Simulation summary

## Rb2Au3In (space group No. 51)
r2SCAN meta-GGA results
magnetization M: 0.00 Bohr magnetons per atom

## keithconnite (Pd20Te7)
r2SCAN meta-GGA results
avg. imaginary dielectric constant from band-to-band transitions (800–2500 nm): 39.9
⟨σ_abs⟩/V over the 700–1350 nm band for a small sphere in H₂O: 5.4 μm² per μm³
⟨σ_abs⟩/V over the 400–700 nm band for a small sphere in H₂O: 17.6 μm² per μm³

## Sr2MgTeO6 (space group No. 12)
r2SCAN meta-GGA results
formation energy per atom: -2.57 eV/atom

## BaV2O6 (space group Pbcn)
AMSET without the carriers' screening of phonons (r2SCAN's bands fitted to HSE06's, with spin-orbit coupling) results
relative contribution of polar optical phonons to electron scattering in the pure crystal at 900 K: 98 %
n-type power factor anisotropy at 900 K (AMSET, best-axis peak over worst-axis value at the same doping): 21.1
AMSET-calculated best-axis power factor (PF) at 900 K, maximized over electron concentration: 3.6 μW/(cm K²)
AMSET n-type conductivity at 900 K for n = 10¹⁹ cm⁻³: 1 S/cm
μ_e (n = 10¹⁹ cm⁻³, 900 K, AMSET): 1 cm² V⁻¹ s⁻¹

## ScTi2N3 (space group P-3m1)
r2SCAN meta-GGA results
r2SCAN resistivity of a square wire of width 8 nm at 300 K, including any spin-orbit correction: 34.9 μΩ-cm
Drude momentum relaxation time of electrons at 300 K in r2SCAN, with any spin-orbit coupling correction included: 6.8 fs
ρ_ph(77 K) from Ziman's formula (r2SCAN, with any SOC correction): 2.06 μΩ-cm
ω_p (r2SCAN + SOC correction, if any): 5.12 eV
phonon-limited temperature coefficient of resistivity α (300 K): 0.448 % per K
ρ_max/ρ_min over directions (r2SCAN, SOC-corrected where applicable): 1.55

## Sn5S6 (space group No. 12)
r2SCAN+rVV10 results
plasma frequency along the a axis: 3.13 eV
ω_p,b: 2.47 eV
plasma energy along the c direction: 3.22 eV
largest principal plasma frequency: 3.27 eV

## pyrite-type ZnSe2 (space group No. 205), gap: HSE06, wavelength: 589, thickness: 500
r2SCAN with independent particles and HSE06's gap, where absorption reaches 1 per μm results
remark: by direct transitions alone, 0.47 eV above the indirect gap
optical absorption edge taken at α = 1 μm⁻¹: 2.14 eV

## Fe6Ga2Al(001) slab (space group No. 12)
r2SCAN meta-GGA results
surface energy σ: 1.71 J m-2

## CdSiN2 (space group Pna21)
HSE06 hybrid DFT results
computed band gap E_g: 2.81 eV

## LiTaTeO6 (space group No. 163)
r2SCAN meta-GGA results
formation energy per atom: -2.10 eV/atom

## SrSbO2Cl (space group No. 63)
derived from AMSET without the carriers' screening of phonons (r2SCAN's bands fitted to HSE06's, with spin-orbit coupling), and from the phonons' Boltzmann equation (r2SCAN+rVV10) results
peak p-type ZT at 600 K with the lattice thermal conductivity scaled from 300 K: 0.057

## rock-salt YAs
r2SCAN, intrinsic part, bands filled at 300 K results
σ_SH (r2SCAN, spin ∥ spin current): 0 ħ/e S/cm
spin Hall conductivity σ_SH from the r2SCAN meta-GGA: 72 ħ/e S/cm

## Ti2Sn3O10 (space group No. 65)
r2SCAN meta-GGA results
bulk modulus: 218 GPa

## Mn3FeS6 (space group No. 148)
Boltzmann equation in r2SCAN results
off-diagonal fraction κ_OD/κ_L at 300 K (BTE, r2SCAN): 17.00 %
average frequency-normalised phonon broadening at 300 K at the r2SCAN level: 5.2 %

## Nb2Mn3Al(21-30) slab (space group No. 194)
r2SCAN meta-GGA results
vacuum work function: 4.00 eV

## Pr2Tb3Ga4 (space group No. 62), wavelength: 633, thickness: 10
r2SCAN+rVV10 results
minimum ħω_p over polarizations: 1.00 eV
ratio of the two largest principal plasma energies (smaller/larger): 0.81
spectral reflectance at 633 nm: 54 %
negative of the ratio of the real to the imaginary part of the permittivity at 633 nm: 0.32
CIELAB L*: 73
red–green coordinate a*: 5